Calculated properties

bare Si(001)-2×1, band of the bend of SiH bonded to two Cl and Ge (the lower in wavenumber of 2 such; one mode per cell) at the reacting site after the step SiH2Cl2(g) → SiHCl2* + H* (at the two atoms of one dimer (bare Ge and bare Ge)), 2.4 nm² surface cell
functional: PBEsol
remark: the product may have lower forms
harmonic frequency: 696 cm⁻¹

α-cristobalite SiO2(101) with 4.9 single silanols per nm², band of the antisymmetric N-C stretch of CH3 bonded to N (mixed with the rock of CH3 bonded to N; skeletal bend at HfH bonded to five C, N and O; one mode per cell) at the reacting site after the step O-Hf(C5H5)(NMe2)2* → O-HfH(C5H5)(NMe2)* + MeN=CH2 (earlier: HfCp(NMe2)3 binds at O-H and loses NMe2 as HNMe2), 1.6 nm² cell
functional: rev-vdW-DF2
remark: such values missed their lab check in r2SCAN+rVV10; the product may have lower forms
harmonic frequency: 1151 cm⁻¹